DFT results

revTPSS gives the (010) surface of Sc3InAlN5 (Imm2) (6.7 Å film) a CBM depth below vacuum of 2.92 eV.
r²SCAN gives the (11-20) surface of MgZnO2 (P3m1) (9.8 Å film) a CBM depth below vacuum of 3.36 eV.
HSE06@PBE gives a sheet of In4Te2SeS (Pm) (1 layer) (remark: doubtful) a CBM depth below vacuum of 3.93 eV.
GGA-PBE predicts that the (0001) face of alpha-Ga2O3 (R-3c) (11.2 Å thick film) has a CBM depth below vacuum of 4.14 eV. Experimentally, Ga2O3 (β) has an electron affinity of 4 eV (bulk).
GGA-PBE predicts that a (110) film of BN (~8 Å thick) has a CBM depth below vacuum of 4.13 eV.
PBE+D3 predicts that a sheet of Ga2SeTe (P3m1) (number of layers: 4) has a CBM depth below vacuum of 4.06 eV.
SCAN predicts that a sheet of SSb4Se2Te3 (remark: doubtful) has a CBM depth below vacuum of 4.15 eV.
HSE06@PBE predicts that the (100) surface of ZrO2 (P42/nmc) (9.0 Å film) has a CBM depth below vacuum of 1.38 eV. Measurements on ZrO2 (phase not stated) find an electron affinity of 2.4 eV.
HSEsol gives a sheet of InSbSeSTe (remark: doubtful) a CBM depth below vacuum of 5.05 eV.
GGA-PBEsol predicts that the (10-10) surface of YF3 (P-3m1) (10.2 Å film) has a CBM depth below vacuum of 1.86 eV.
GGA-PBEsol predicts that the (001) face of ClNaO3 (P21/m) (18.7 Å thick film) has a CBM depth below vacuum of 1.73 eV.
RPBE gives the (110) face of O4SiTi (I41md) (8.8 Å thick film) a CBM depth below vacuum of 5.31 eV.